Relaxed structures from a DFT study of Ir on Mg's site in MgZnO2 (Pmc21)

They can include metastable forms and reference structures, such as a clean host or a free molecule. Learned potentials proposed many of the starting structures, and made any amorphous part.

A periodic cell (IrMg15O32Zn16, charge +1, net moment 2 μB), relaxed in DD-RSH-CAM with forces of up to 0.12 eV/Å left:
64
Lattice="-6.5291 5.614 5.1527 -6.5291 5.614 -5.1527 -6.5291 -5.614 5.1527" pbc="T T T"
Mg -6.515 4.547 -2.588
Mg -9.777 4.665 -2.574
O -8.158 3.745 -1.979
O -4.879 3.747 -1.969
O -9.803 6.533 -1.958
Zn -11.308 9.294 -0.065
Mg -9.748 0.937 -0.027
Mg -3.311 0.944 -0.037
Mg -6.524 0.956 -0.018
Zn -8.155 3.74 0.02
Zn -11.413 3.799 -0.032
Zn -4.891 3.75 0.025
Mg -13.048 6.581 0.011
Mg -9.773 6.552 0.016
Ir -13.161 0.881 0.347
O -11.308 1.927 0.586
O -8.142 1.855 0.584
O -4.905 1.862 0.582
O -13.044 4.71 0.607
O -9.777 4.7 0.607
O -6.526 4.745 0.605
O -11.396 7.455 0.586
O -12.99 10.122 0.587
Mg -9.798 -0.94 2.574
Mg -6.517 -0.927 2.562
Zn -14.805 1.95 2.59
Zn -11.336 1.924 2.556
Zn -8.152 1.854 2.57
Zn -4.915 1.858 2.565
Mg -13.048 4.673 2.579
Mg -9.79 4.666 2.568
Mg -6.531 4.674 2.611
Zn -14.7 7.474 2.578
Zn -11.415 7.479 2.573
O -13.089 0.903 2.76
O -4.897 -1.854 3.138
O -8.149 -1.845 3.123
O -8.161 3.749 3.141
O -4.881 3.757 3.123
O -9.795 0.92 3.205
O -6.529 0.923 3.197
O -14.688 3.784 3.184
O -11.42 3.763 3.186
O -16.342 6.535 3.168
O -13.055 6.542 3.169
O -9.782 6.53 3.164
Zn -8.158 -1.741 5.092
Mg -13.06 0.947 5.051
Zn -8.205 3.693 5.106
Mg -9.814 0.964 5.176
Zn -11.423 3.749 5.182
Zn -14.658 3.758 5.182
O -8.282 -3.611 5.726
O -14.647 1.844 5.73
O -8.171 1.848 5.743
O -9.798 -0.893 5.756
O -11.478 1.843 5.753
O -16.302 4.697 5.758
O -13.039 4.714 5.757
O -9.767 4.705 5.757
Mg -9.786 -0.931 7.712
Zn -14.69 1.875 7.753
Zn -11.455 1.865 7.787
O -13.105 0.897 8.615

A periodic cell (IrMg15O32Zn16, charge -1), relaxed in DD-RSH-CAM with forces of up to 0.25 eV/Å left:
64
Lattice="-6.5291 5.614 5.1527 -6.5291 5.614 -5.1527 -6.5291 -5.614 5.1527" pbc="T T T"
Mg -6.558 4.761 -2.505
O -8.187 3.753 -2.015
O -4.915 3.763 -2.043
O -9.816 6.537 -1.999
Mg -9.675 0.905 -0.094
Zn -11.421 3.873 -0.08
Mg -6.48 0.937 -0.031
Mg -3.238 0.894 -0.03
Zn -8.188 3.725 -0.026
Zn -4.884 3.713 -0.049
Mg -9.833 6.623 -0.043
Zn -11.5 9.474 0.011
Ir -12.665 1.177 0.502
O -11.478 7.537 0.543
O -8.097 1.826 0.551
O -4.85 1.827 0.556
O -10.996 2.095 0.595
O -6.525 4.531 0.582
O -13.071 4.732 0.57
O -9.785 4.768 0.568
O -13.193 10.39 0.642
Mg -6.558 -0.955 2.543
Mg -3.27 -0.935 2.537
Zn -8.201 1.858 2.534
Zn -4.902 1.873 2.546
Mg -6.551 4.622 2.544
Mg -13.063 4.654 2.538
Mg -9.821 4.652 2.53
Zn -14.668 7.498 2.53
Zn -11.438 7.493 2.531
Mg -9.805 -0.942 2.554
Zn -14.615 1.806 2.648
Zn -11.528 1.803 2.744
O -4.906 -1.829 3.107
O -6.543 0.92 3.139
O -14.693 3.744 3.11
O -8.197 3.741 3.137
O -11.446 3.753 3.149
O -16.281 6.506 3.109
O -8.18 -1.86 3.172
O -9.798 0.902 3.192
O -4.914 3.754 3.17
O -13.053 6.524 3.151
O -9.832 6.519 3.161
O -13.129 0.883 3.538
Mg -6.549 0.978 5.1
Zn -14.703 3.743 5.102
Zn -11.45 3.716 5.137
Zn -8.213 3.775 5.127
Zn -8.112 -1.979 5.159
Mg -9.768 0.91 5.152
Mg -13.085 0.916 5.52
O -9.762 -0.983 5.727
O -14.803 1.927 5.716
O -11.337 1.872 5.713
O -8.156 1.878 5.701
O -16.323 4.7 5.734
O -13.078 4.691 5.73
O -9.842 4.677 5.736
O -8.147 -3.899 5.771
O -13.087 0.909 7.645
Mg -9.806 -0.982 7.689
Zn -14.739 1.876 7.714
Zn -11.421 1.862 7.747

A periodic cell (IrMg15O32Zn16, charge -1), relaxed in DD-RSH-CAM:
64
Lattice="-6.5291 5.614 5.1527 -6.5291 5.614 -5.1527 -6.5291 -5.614 5.1527" pbc="T T T"
Mg -6.555 4.745 -2.5
O -8.189 3.748 -2.014
O -4.909 3.758 -2.038
O -9.815 6.532 -1.997
Mg -9.686 0.917 -0.081
Zn -11.407 3.866 -0.073
Mg -6.487 0.94 -0.031
Mg -3.246 0.906 -0.026
Zn -8.184 3.725 -0.026
Zn -4.883 3.713 -0.045
Mg -9.821 6.614 -0.042
Zn -11.483 9.435 0.007
Ir -12.698 1.156 0.482
O -11.467 7.51 0.546
O -8.101 1.828 0.553
O -4.862 1.828 0.558
O -11.016 2.093 0.611
O -6.523 4.538 0.576
O -13.065 4.722 0.572
O -9.773 4.766 0.575
O -13.164 10.322 0.652
Mg -6.554 -0.958 2.544
Mg -3.268 -0.938 2.538
Zn -8.198 1.857 2.535
Zn -4.9 1.869 2.546
Mg -6.549 4.62 2.537
Mg -13.062 4.657 2.54
Mg -9.815 4.655 2.535
Zn -14.673 7.493 2.531
Zn -11.438 7.489 2.533
Mg -9.807 -0.942 2.554
Zn -14.623 1.818 2.653
Zn -11.519 1.813 2.729
O -4.904 -1.831 3.112
O -6.542 0.915 3.141
O -8.192 3.739 3.138
O -14.695 3.756 3.113
O -11.445 3.76 3.15
O -16.289 6.51 3.121
O -8.181 -1.857 3.164
O -9.798 0.902 3.189
O -4.913 3.75 3.166
O -13.054 6.525 3.152
O -9.826 6.524 3.166
O -13.12 0.888 3.515
Mg -9.776 0.918 5.148
Mg -6.545 0.969 5.104
Zn -11.443 3.729 5.137
Zn -14.704 3.754 5.104
Zn -8.207 3.756 5.127
Zn -8.13 -1.945 5.151
Mg -13.082 0.924 5.509
O -9.775 -0.965 5.731
O -14.8 1.935 5.708
O -11.338 1.885 5.708
O -8.156 1.861 5.702
O -16.33 4.707 5.735
O -13.075 4.696 5.732
O -9.825 4.684 5.737
O -8.182 -3.841 5.781
O -13.089 0.907 7.634
Mg -9.81 -0.975 7.692
Zn -14.737 1.879 7.705
Zn -11.423 1.864 7.74

A periodic cell (IrMg15O32Zn16, charge -2, net moment 1 μB), relaxed in DD-RSH-CAM:
64
Lattice="-6.5291 5.614 5.1527 -6.5291 5.614 -5.1527 -6.5291 -5.614 5.1527" pbc="T T T"
Mg -6.508 4.744 -2.45
O -8.161 3.76 -1.969
O -4.848 3.759 -1.971
O -9.777 6.545 -1.966
Mg -6.496 0.946 -0.033
Mg -3.248 0.892 -0.031
Mg -9.764 0.968 0.001
Zn -8.164 3.719 0.014
Zn -4.848 3.73 0.008
Zn -11.399 3.767 0.018
Mg -9.763 6.569 -0.015
Zn -11.315 9.33 -0.04
O -8.1 1.827 0.565
O -4.878 1.831 0.561
O -6.508 4.568 0.603
O -9.742 4.743 0.604
O -13.036 4.778 0.579
O -11.385 7.454 0.564
O -11.134 2.036 0.71
O -12.925 9.992 0.741
Zn -8.159 1.861 2.544
Zn -4.853 1.864 2.537
Mg -13.05 4.691 2.538
Zn -14.674 7.52 2.544
Zn -11.415 7.512 2.548
Mg -9.778 -0.934 2.553
Mg -6.495 -0.934 2.556
Mg -3.235 -0.921 2.553
Zn -14.578 1.807 2.642
Zn -11.458 1.849 2.59
Mg -6.525 4.645 2.584
Mg -9.797 4.66 2.554
O -8.137 -1.819 3.133
O -8.173 3.734 3.134
O -14.661 3.771 3.14
O -11.446 3.797 3.14
O -4.855 3.753 3.135
O -9.815 6.533 3.15
O -4.873 -1.82 3.179
O -9.75 0.903 3.181
O -6.5 0.936 3.16
O -16.28 6.54 3.183
O -13.048 6.555 3.152
O -12.971 0.95 3.495
Zn -8.137 -1.736 5.107
Mg -9.775 0.993 5.123
Mg -6.509 1.02 5.123
Zn -11.484 3.724 5.108
Zn -14.671 3.75 5.126
Zn -8.214 3.832 5.143
Mg -13.022 0.945 5.507
Ir -7.14 -5.037 5.626
O -14.75 1.919 5.729
O -11.321 1.915 5.737
O -8.149 1.89 5.714
O -16.282 4.713 5.743
O -13.075 4.715 5.749
O -8.39 -3.501 5.763
O -9.788 -0.85 5.753
O -9.934 4.656 5.766
Mg -9.762 -0.934 7.705
O -13.021 0.935 7.665
Zn -11.37 1.911 7.739
Zn -14.691 1.874 7.762

A periodic cell (IrMg15O32Zn16, charge -3), relaxed in DD-RSH-CAM with forces of up to 0.28 eV/Å left:
64
Lattice="-6.5291 5.614 5.1527 -6.5291 5.614 -5.1527 -6.5291 -5.614 5.1527" pbc="T T T"
Mg -6.535 4.766 -2.521
O -4.857 3.768 -1.96
O -8.16 3.743 -1.948
O -9.79 6.551 -1.942
Zn -11.279 9.317 -0.051
Mg -6.494 0.935 -0.042
Mg -3.212 0.884 -0.007
Mg -9.763 0.958 -0.007
Zn -8.15 3.713 0.028
Zn -4.847 3.729 0.014
Zn -11.394 3.781 0.015
Mg -9.745 6.557 0.001
Ir -0.661 0.561 0.484
O -8.097 1.812 0.564
O -4.888 1.823 0.558
O -9.73 4.734 0.623
O -13.023 4.811 0.569
O -11.362 7.432 0.572
O -11.117 2.047 0.696
O -6.505 4.552 0.651
O -12.86 9.924 0.727
Mg -9.787 -0.932 2.547
Mg -6.482 -0.922 2.547
Mg -3.198 -0.897 2.522
Zn -8.165 1.861 2.543
Zn -4.843 1.863 2.529
Mg -13.06 4.678 2.522
Zn -14.672 7.521 2.534
Zn -14.569 1.75 2.553
Zn -11.503 1.825 2.555
Mg -9.798 4.658 2.576
Mg -6.526 4.651 2.641
Zn -11.419 7.525 2.551
O -8.129 -1.795 3.108
O -14.658 3.746 3.134
O -8.18 3.72 3.138
O -11.458 3.78 3.119
O -4.836 3.75 3.12
O -13.052 6.543 3.145
O -4.857 -1.801 3.178
O -9.764 0.91 3.167
O -6.5 0.947 3.16
O -16.27 6.527 3.179
O -9.833 6.533 3.153
O -12.947 0.935 3.54
Zn -8.134 -1.69 5.088
Mg -9.787 1.02 5.109
Mg -6.508 1.057 5.125
Zn -14.669 3.719 5.115
Zn -11.522 3.7 5.085
Zn -8.203 3.906 5.181
Mg -13.026 0.921 5.537
O -8.447 -3.411 5.716
O -9.805 -0.809 5.741
O -8.163 1.909 5.707
O -16.254 4.711 5.739
O -13.093 4.709 5.741
O -14.741 1.907 5.771
O -11.338 1.908 5.76
O -10.02 4.641 5.759
Mg -9.747 -0.946 7.684
O -13.008 0.942 7.707
Zn -14.684 1.867 7.837
Zn -11.36 1.92 7.764

A periodic cell (IrMg15O32Zn16, charge +1), relaxed in DD-RSH-CAM with forces of up to 0.25 eV/Å left:
64
Lattice="-6.5291 5.614 5.1527 -6.5291 5.614 -5.1527 -6.5291 -5.614 5.1527" pbc="T T T"
Mg -6.493 4.613 -2.626
Mg -9.783 4.656 -2.571
O -8.128 3.775 -1.997
O -4.883 3.772 -1.97
O -9.84 6.515 -1.937
Mg -9.707 0.863 -0.058
Mg -3.379 0.911 -0.064
Zn -11.286 9.323 -0.062
Mg -6.538 0.943 -0.016
Zn -11.419 3.677 -0.015
Zn -8.137 3.737 0.012
Zn -4.897 3.758 0.03
Mg -9.802 6.514 0.036
Mg -13.037 6.556 0.006
Ir -13.235 1.067 0.403
O -11.321 1.686 0.563
O -8.153 1.851 0.582
O -4.938 1.864 0.58
O -9.804 4.633 0.602
O -13.032 4.66 0.6
O -6.529 4.753 0.624
O -11.409 7.47 0.583
O -12.861 10.317 0.56
Mg -9.786 -0.933 2.571
Mg -6.507 -0.943 2.566
Zn -11.326 1.888 2.551
Zn -8.141 1.871 2.577
Zn -4.932 1.87 2.567
Zn -14.875 1.957 2.617
Mg -9.783 4.647 2.566
Mg -13.041 4.658 2.574
Mg -6.52 4.721 2.647
Zn -14.678 7.496 2.569
Zn -11.437 7.5 2.566
O -13.127 0.97 2.759
O -8.151 -1.843 3.126
O -4.874 3.77 3.119
O -16.319 6.54 3.14
O -9.817 6.517 3.139
O -4.889 -1.879 3.162
O -9.777 0.926 3.216
O -6.532 0.911 3.194
O -11.413 3.732 3.166
O -14.688 3.788 3.18
O -8.138 3.768 3.163
O -13.057 6.529 3.167
Zn -8.178 -1.746 5.083
Mg -13.063 0.951 5.072
Zn -8.11 3.776 5.135
Mg -9.786 0.992 5.185
Zn -14.63 3.721 5.181
Zn -11.4 3.727 5.171
O -8.427 -3.627 5.723
O -9.794 -0.877 5.743
O -14.666 1.814 5.731
O -8.127 1.897 5.734
O -11.472 1.836 5.758
O -16.242 4.657 5.762
O -13.014 4.694 5.751
O -9.758 4.689 5.756
Mg -9.78 -0.928 7.695
Zn -14.72 1.881 7.756
Zn -11.46 1.85 7.798
O -13.142 0.978 8.633

A periodic cell (IrMg15O32Zn16, charge +1), relaxed in DD-RSH-CAM with forces of up to 0.13 eV/Å left:
64
Lattice="-6.5291 5.614 5.1527 -6.5291 5.614 -5.1527 -6.5291 -5.614 5.1527" pbc="T T T"
Mg -6.515 4.579 -2.623
Mg -9.779 4.664 -2.575
O -8.147 3.761 -1.981
O -4.891 3.761 -1.97
O -9.813 6.526 -1.946
Mg -3.341 0.92 -0.051
Zn -11.326 9.3 -0.057
Mg -9.722 0.906 -0.045
Mg -6.527 0.949 -0.017
Zn -8.146 3.74 0.02
Zn -11.411 3.769 -0.032
Zn -4.9 3.75 0.027
Mg -9.781 6.538 0.027
Mg -13.047 6.564 0.009
Ir -13.147 0.988 0.378
O -11.289 1.856 0.567
O -8.141 1.853 0.583
O -4.917 1.859 0.582
O -13.045 4.68 0.604
O -9.787 4.676 0.605
O -6.528 4.748 0.626
O -11.403 7.45 0.587
O -12.979 10.164 0.568
Mg -9.798 -0.941 2.575
Mg -6.518 -0.933 2.563
Zn -14.831 1.949 2.595
Zn -11.314 1.921 2.559
Zn -8.145 1.862 2.572
Zn -4.919 1.863 2.568
Mg -13.049 4.669 2.578
Mg -9.788 4.663 2.566
Mg -6.526 4.701 2.646
Zn -14.688 7.487 2.572
Zn -11.426 7.49 2.57
O -13.088 0.949 2.699
O -4.894 -1.857 3.145
O -8.153 -1.843 3.129
O -8.156 3.757 3.145
O -4.881 3.76 3.126
O -9.784 0.919 3.21
O -6.529 0.918 3.195
O -14.69 3.782 3.181
O -11.418 3.758 3.179
O -16.327 6.536 3.154
O -13.055 6.538 3.168
O -9.793 6.529 3.151
Zn -8.171 -1.765 5.095
Mg -13.059 0.949 5.098
Zn -8.176 3.715 5.117
Mg -9.801 0.963 5.181
Zn -14.66 3.746 5.182
Zn -11.419 3.743 5.178
O -8.34 -3.651 5.72
O -14.654 1.837 5.734
O -8.158 1.854 5.739
O -9.799 -0.899 5.751
O -11.469 1.842 5.752
O -16.295 4.681 5.76
O -13.038 4.704 5.754
O -9.771 4.692 5.757
Mg -9.788 -0.934 7.707
Zn -14.695 1.879 7.764
Zn -11.444 1.868 7.789
O -13.096 0.957 8.622

A periodic cell (IrMg15O32Zn16, charge +1, net moment 4 μB), relaxed in DD-RSH-CAM with forces of up to 0.18 eV/Å left:
64
Lattice="-6.5291 5.614 5.1527 -6.5291 5.614 -5.1527 -6.5291 -5.614 5.1527" pbc="T T T"
Mg -6.534 4.651 -2.51
O -8.176 3.761 -1.988
O -4.89 3.762 -1.992
O -9.802 6.542 -1.964
Mg -9.733 0.945 -0.019
Mg -3.307 0.945 -0.017
Mg -6.526 0.965 -0.004
Zn -4.894 3.745 -0.002
Zn -8.167 3.752 0
Zn -11.412 3.854 -0.032
Mg -9.791 6.575 0.001
Zn -11.385 9.323 -0.017
Ir -13.007 0.942 0.059
O -11.339 1.941 0.583
O -8.148 1.872 0.587
O -4.902 1.867 0.589
O -13.064 4.702 0.602
O -9.783 4.72 0.607
O -6.528 4.707 0.581
O -11.426 7.47 0.588
O -13.1 10.23 0.641
Mg -6.529 4.644 2.539
Mg -9.797 -0.939 2.574
Mg -6.534 -0.93 2.569
Mg -3.261 -0.93 2.568
Zn -8.153 1.873 2.572
Zn -4.905 1.872 2.576
Mg -13.062 4.685 2.575
Mg -9.79 4.683 2.57
Zn -14.684 7.491 2.575
Zn -11.428 7.49 2.579
Zn -14.714 1.896 2.653
Zn -11.403 1.9 2.658
O -4.898 -1.841 3.148
O -8.161 -1.85 3.161
O -13.053 0.934 3.157
O -9.79 0.927 3.178
O -6.531 0.928 3.19
O -14.695 3.782 3.164
O -11.426 3.782 3.158
O -8.161 3.768 3.154
O -4.905 3.768 3.164
O -16.327 6.545 3.177
O -13.057 6.546 3.181
O -9.784 6.548 3.178
Zn -8.174 -1.814 5.139
Mg -9.796 0.943 5.148
Mg -13.06 0.96 5.146
Zn -8.236 3.699 5.125
Mg -6.535 0.963 5.155
Zn -14.688 3.771 5.153
Zn -11.444 3.772 5.151
O -8.174 1.848 5.739
O -14.689 1.879 5.716
O -11.425 1.873 5.706
O -8.224 -3.731 5.779
O -9.801 -0.913 5.759
O -16.338 4.711 5.757
O -13.066 4.715 5.758
O -9.802 4.707 5.752
Mg -9.802 -0.936 7.725
Zn -14.721 1.903 7.694
Zn -11.371 1.912 7.677
O -13.048 0.937 8.261

A periodic cell (IrMg15O32Zn16, charge -1, net moment 2 μB), relaxed in DD-RSH-CAM:
64
Lattice="-6.5291 5.614 5.1527 -6.5291 5.614 -5.1527 -6.5291 -5.614 5.1527" pbc="T T T"
Mg -6.542 4.722 -2.45
O -8.196 3.752 -1.992
O -4.886 3.753 -2.008
O -9.8 6.533 -2.008
Mg -9.8 6.59 -0.053
Mg -9.787 0.958 -0.04
Mg -6.511 0.955 -0.03
Mg -3.205 0.952 -0.006
Zn -8.184 3.729 -0.011
Zn -4.876 3.715 -0.022
Zn -11.422 3.863 -0.046
Zn -11.417 9.353 -0.023
Ir -12.676 0.719 0.402
O -8.149 1.832 0.555
O -4.868 1.826 0.555
O -6.524 4.564 0.563
O -13.066 4.737 0.578
O -9.775 4.75 0.587
O -11.434 7.461 0.556
O -11.231 2.08 0.651
O -13.154 10.039 0.709
Mg -9.809 -0.935 2.546
Mg -6.546 -0.943 2.55
Mg -3.266 -0.937 2.542
Zn -8.184 1.862 2.535
Zn -4.89 1.863 2.536
Mg -6.532 4.646 2.541
Mg -13.062 4.686 2.542
Mg -9.805 4.682 2.548
Zn -14.687 7.499 2.543
Zn -11.425 7.492 2.547
Zn -14.625 1.85 2.629
Zn -11.503 1.843 2.683
O -4.903 -1.826 3.131
O -6.536 0.929 3.148
O -8.184 3.749 3.13
O -4.896 3.741 3.142
O -14.688 3.787 3.122
O -11.441 3.787 3.143
O -8.176 -1.833 3.158
O -9.798 0.917 3.164
O -16.311 6.541 3.152
O -13.057 6.549 3.156
O -9.8 6.544 3.179
O -13.094 0.935 3.467
Mg -9.796 0.919 5.124
Mg -6.541 0.973 5.114
Zn -8.256 3.687 5.107
Zn -14.691 3.776 5.103
Zn -11.439 3.766 5.125
Zn -8.14 -1.897 5.152
Mg -13.074 0.955 5.481
O -9.791 -0.936 5.743
O -8.179 1.819 5.71
O -14.796 1.945 5.688
O -11.333 1.917 5.69
O -16.323 4.71 5.732
O -13.066 4.715 5.74
O -9.803 4.707 5.736
O -8.148 -3.739 5.79
O -13.082 0.938 7.605
Mg -9.802 -0.944 7.705
Zn -14.733 1.907 7.688
Zn -11.413 1.885 7.707

A periodic cell (IrMg15O32Zn16, net moment 1 μB), relaxed in DD-RSH-CAM:
64
Lattice="-6.5291 5.614 5.1527 -6.5291 5.614 -5.1527 -6.5291 -5.614 5.1527" pbc="T T T"
Mg -6.549 4.731 -2.446
O -8.187 3.753 -2.017
O -4.896 3.761 -2.039
O -9.818 6.526 -1.99
Mg -9.704 0.936 -0.065
Zn -11.394 3.836 -0.058
Mg -3.262 0.909 -0.035
Mg -6.499 0.95 -0.025
Zn -8.178 3.726 -0.031
Zn -4.877 3.714 -0.047
Mg -9.831 6.588 -0.032
Zn -11.448 9.379 -0.013
Ir -12.858 1.072 0.433
O -6.521 4.559 0.535
O -8.124 1.842 0.563
O -4.86 1.835 0.561
O -13.061 4.678 0.573
O -9.783 4.73 0.585
O -11.469 7.495 0.557
O -11.184 1.98 0.651
O -13.147 10.366 0.665
Mg -6.542 -0.959 2.547
Mg -9.795 -0.947 2.547
Mg -3.271 -0.943 2.542
Zn -8.169 1.861 2.548
Zn -4.902 1.868 2.549
Mg -6.539 4.629 2.502
Mg -13.063 4.669 2.55
Mg -9.797 4.665 2.548
Zn -14.676 7.492 2.542
Zn -11.433 7.488 2.548
Zn -14.652 1.835 2.732
Zn -11.466 1.842 2.787
O -4.899 -1.85 3.133
O -8.169 3.75 3.146
O -14.697 3.767 3.119
O -11.435 3.776 3.139
O -16.305 6.528 3.138
O -8.172 -1.865 3.162
O -9.777 0.9 3.178
O -6.532 0.909 3.152
O -4.915 3.755 3.163
O -13.055 6.533 3.157
O -9.806 6.534 3.162
O -13.077 0.921 3.459
Zn -8.156 -1.899 5.135
Mg -9.758 0.922 5.14
Mg -6.539 0.943 5.113
Zn -8.217 3.737 5.12
Zn -14.707 3.773 5.112
Zn -11.441 3.756 5.132
Mg -13.069 0.942 5.475
O -9.774 -0.957 5.737
O -14.799 1.931 5.669
O -11.324 1.9 5.665
O -8.139 1.863 5.709
O -16.357 4.719 5.729
O -13.074 4.703 5.736
O -9.807 4.692 5.737
O -8.162 -3.849 5.796
O -13.07 0.92 7.599
Mg -9.81 -0.959 7.702
Zn -14.727 1.881 7.671
Zn -11.406 1.875 7.683

A periodic cell (IrMg15O32Zn16, charge +3), relaxed in HSE06 with forces of up to 0.12 eV/Å left:
64
Lattice="-6.5291 5.614 5.1527 -6.5291 5.614 -5.1527 -6.5291 -5.614 5.1527" pbc="T T T"
Mg -6.528 4.553 -2.565
Mg -9.785 4.662 -2.557
O -8.16 3.76 -1.962
O -4.896 3.759 -1.962
O -9.788 6.529 -1.931
Mg -9.705 0.912 -0.053
Mg -3.352 0.912 -0.053
Zn -11.434 3.92 -0.07
Zn -11.234 9.247 -0.077
Mg -6.528 0.982 0.012
Zn -8.152 3.739 0.029
Zn -4.905 3.739 0.029
Mg -13.057 6.588 0.026
Mg -9.786 6.553 0.056
Ir -13.058 0.928 0.351
O -11.466 1.832 0.505
O -13.057 10.328 0.505
O -8.172 1.868 0.609
O -4.884 1.868 0.609
O -13.057 4.689 0.64
O -9.801 4.668 0.608
O -11.423 7.476 0.618
O -6.528 4.714 0.664
O -13.057 0.93 2.446
Mg -9.801 -0.952 2.596
Mg -6.528 -0.931 2.554
Zn -8.142 1.844 2.584
Zn -4.914 1.844 2.584
Mg -13.057 4.677 2.623
Mg -9.801 4.656 2.568
Zn -14.68 7.485 2.605
Zn -11.434 7.485 2.605
Zn -14.791 1.923 2.682
Zn -11.323 1.923 2.682
Mg -6.528 4.629 2.671
O -8.15 -1.853 3.157
O -4.906 -1.853 3.158
O -9.797 0.915 3.222
O -6.528 0.914 3.212
O -14.688 3.749 3.198
O -11.427 3.75 3.198
O -8.181 3.738 3.162
O -4.875 3.738 3.162
O -16.32 6.522 3.163
O -13.057 6.547 3.196
O -9.794 6.522 3.163
Zn -8.151 -1.694 5.083
Zn -8.351 3.633 5.076
Mg -9.799 0.939 5.209
Zn -14.668 3.762 5.198
Zn -11.446 3.762 5.198
Mg -13.057 0.96 5.414
O -8.119 -3.782 5.658
O -13.057 4.718 5.749
O -9.784 -0.946 5.761
O -14.683 1.868 5.79
O -11.431 1.868 5.79
O -8.163 1.862 5.771
O -16.327 4.708 5.777
O -9.788 4.708 5.777
Mg -9.784 -0.958 7.72
Zn -14.716 1.885 7.808
Zn -11.398 1.885 7.808
O -13.057 0.915 8.599

A periodic cell (IrMg15O32Zn16, charge +2, net moment 1 μB), relaxed in HSE06 with forces of up to 0.18 eV/Å left:
64
Lattice="-6.5291 5.614 5.1527 -6.5291 5.614 -5.1527 -6.5291 -5.614 5.1527" pbc="T T T"
Mg -6.528 4.491 -2.583
Mg -9.781 4.664 -2.559
O -8.175 3.737 -1.952
O -4.882 3.737 -1.953
O -9.763 6.538 -1.949
Zn -11.28 9.26 -0.065
Mg -9.786 0.959 -0.018
Mg -6.528 0.982 0.01
Mg -3.271 0.959 -0.018
Zn -8.166 3.739 0.034
Zn -4.891 3.739 0.034
Zn -11.454 3.893 -0.05
Mg -13.057 6.61 0.026
Mg -9.768 6.559 0.037
Ir -13.063 0.81 0.358
O -11.512 1.955 0.533
O -13.057 10.123 0.533
O -8.184 1.861 0.605
O -4.872 1.861 0.605
O -13.057 4.743 0.641
O -9.801 4.685 0.611
O -6.528 4.708 0.648
O -11.4 7.462 0.617
O -13.056 0.854 2.485
Mg -9.804 -0.95 2.594
Mg -6.528 -0.921 2.56
Zn -8.159 1.843 2.582
Zn -4.897 1.843 2.582
Zn -14.757 1.933 2.615
Zn -11.357 1.933 2.615
Mg -16.311 4.666 2.577
Mg -13.057 4.685 2.615
Mg -9.803 4.666 2.577
Zn -14.703 7.467 2.604
Zn -11.412 7.467 2.604
Mg -6.528 4.616 2.654
O -8.149 -1.841 3.149
O -4.907 -1.841 3.15
O -9.822 0.924 3.203
O -6.528 0.932 3.205
O -8.188 3.732 3.15
O -4.868 3.732 3.15
O -14.683 3.757 3.205
O -11.431 3.757 3.205
O -16.344 6.529 3.186
O -9.77 6.53 3.186
O -13.057 6.556 3.195
Zn -8.132 -1.72 5.102
Zn -8.306 3.647 5.088
Mg -9.817 0.946 5.189
Zn -14.681 3.774 5.201
Zn -11.433 3.774 5.201
Mg -13.057 0.955 5.361
O -8.077 -3.657 5.685
O -9.785 -0.928 5.763
O -8.186 1.848 5.77
O -14.671 1.873 5.791
O -11.444 1.873 5.791
O -16.342 4.724 5.773
O -13.057 4.723 5.753
O -9.773 4.724 5.773
Zn -14.68 1.882 7.82
Zn -11.433 1.882 7.819
O -13.056 0.866 8.578

A periodic cell (IrMg15O32Zn16, net moment 3 μB), relaxed in HSE06:
64
Lattice="-6.5291 5.614 5.1527 -6.5291 5.614 -5.1527 -6.5291 -5.614 5.1527" pbc="T T T"
Mg -9.786 4.661 -2.58
Mg -6.519 4.653 -2.528
O -4.88 3.747 -1.974
O -8.166 3.752 -1.981
O -9.792 6.527 -1.975
Mg -9.781 0.95 -0.01
Mg -6.528 0.959 -0.01
Mg -3.277 0.954 -0.015
Zn -8.167 3.734 0.004
Zn -4.884 3.734 0.007
Zn -11.42 3.788 -0.009
Mg -13.052 6.584 -0.002
Mg -9.783 6.565 -0.007
Zn -11.386 9.327 -0.014
O -11.32 1.944 0.645
O -8.154 1.852 0.587
O -4.903 1.852 0.589
O -13.057 4.713 0.598
O -9.778 4.707 0.606
O -6.526 4.679 0.58
O -11.408 7.455 0.589
O -13.054 10.123 0.665
Mg -6.528 -0.951 2.578
Mg -9.797 -0.95 2.571
Zn -14.686 1.887 2.633
Zn -11.426 1.882 2.623
Zn -8.161 1.86 2.571
Zn -4.892 1.861 2.572
Mg -6.524 4.632 2.554
Mg -13.054 4.668 2.57
Mg -9.788 4.662 2.574
Zn -14.685 7.489 2.573
Zn -11.423 7.488 2.572
O -8.163 -1.848 3.163
O -4.892 -1.848 3.162
O -13.057 0.921 3.206
O -9.789 0.916 3.179
O -6.526 0.92 3.179
O -8.16 3.745 3.157
O -4.89 3.745 3.159
O -14.686 3.779 3.174
O -11.424 3.774 3.172
O -16.318 6.538 3.174
O -13.054 6.539 3.171
O -9.789 6.536 3.171
Zn -8.164 -1.822 5.144
Mg -9.798 0.957 5.145
Zn -8.192 3.711 5.137
Ir -6.543 -4.709 5.15
Mg -13.054 0.959 5.193
Zn -14.679 3.763 5.156
Zn -11.425 3.763 5.153
O -8.169 1.839 5.744
O -14.699 1.88 5.719
O -11.412 1.883 5.72
O -8.275 -3.662 5.807
O -9.803 -0.9 5.758
O -16.32 4.699 5.753
O -13.051 4.709 5.761
O -9.784 4.704 5.755
Mg -9.794 -0.948 7.727
Zn -14.718 1.897 7.708
Zn -11.391 1.896 7.709
O -13.054 0.927 8.126
